Calculated properties

With r2SCAN meta-GGA, we obtain for La5Ag4 [C2/m] a G-modulus of 11.8 GPa, a Young's modulus of 32.5 GPa, a negative ratio of transverse to axial strain of 0.38, a theoretical density of 6.85 g/cc, a K of 43.8 GPa and a universal elastic anisotropy index of 1.1.